Calculated properties

Mg2Zr5O12 [P-1] by G0W0@r2SCAN -> fast impact-ionisation onset E_onset (electrons, G0W0) 8.93 eV, theoretical Eg (G0W0, as used in the ionization rates) 6.28 eV, hole energy at the onset of rapid impact ionization from G₀W₀ 16.4 eV, G0W0 electron lifetime at 15 eV above the CBM 1.14 fs
In3AlSb4 [P-43m] by G0W0@r2SCAN -> fast impact-ionisation onset E_onset (electrons, G0W0) 4.57 eV, theoretical Eg (G0W0, as used in the ionization rates) 0.81 eV, hole energy at the onset of rapid impact ionization from G₀W₀ 3.7 eV, G0W0 electron lifetime at 15 eV above the CBM 0.45 fs